DFT results

3R-molybdenum disulfide, substitutional gallium impurity at the molybdenum site (Ga(Mo)); DD-RSH-CAM; distance from the Ga atom to its nearest neighbour, S (charge -3): 2.42 Å; displacement of the Ga atom from the lattice site (charge -3): 0.01 Å